{"formula": "amorphous InGaZnO4 of low density (4.75 g/cm³)", "case": "Zn atom (bonded to 4 O; 3.54 Å from the defect) at an O vacancy (charge 0; the missing O was bonded to 1 In and 2 Ga; nearest metals Ga at 1.5 Å, In at 1.9 Å, Ga at 2.7 Å, Zn at 3.2 Å and Zn at 3.3 Å)", "xc": "LAK on r²SCAN geometries", "remark": "such values missed their lab check; a learned potential made the glass", "C_Q(⁶⁷Zn) [MHz]": 46.9}
{"formula": "8-formula-unit SrHfO3 perovskite supercell with 4 Ba substituted for Sr", "case": "one SQS realization, cell and positions fully optimized at 0 GPa, Pmm2, axes a_pc ≤ b_pc ≤ c_pc", "xc": "LDA", "remark": "not checked against measurements; includes local shifts around the defects", "average a-axis polar displacement of hafnium atoms [Å]": 0.000, "avg. Hf polar shift ∥ b [Å]": 0.000, "average c-axis polar displacement of hafnium atoms [Å]": 0.001, "ionic polarisation (point-charge model, formal valences) [μC cm⁻²]": 0.3}
{"formula": "amorphous SiO2 with 4.1 OH/nm²", "case": "gain peak (mostly the wag of CH2 bonded to C and Si) in the infrared difference spectrum (after less before, reacting groups only, field normal to the surface, 20 cm-1 line width) of the step O-H* + Si(nPr)Cl3 → O-Si(nPr)Cl2* + HCl, 1.5 nm² surface cell", "xc": "r²SCAN+rVV10", "remark": "such values missed their lab check in r2SCAN+rVV10; one small patch, and a learned potential made the glass; the product may have lower forms", "band position (harmonic approximation) [cm^-1]": 1223}
{"formula": "diffusion of the Ni vacancy along the (111) twin boundary in MnP-type NiSi", "xc": "PBEsol", "remark": "not checked against measurements", "point-defect segregation energy from bulk NiSi (negative if exothermic) [eV]": -0.36}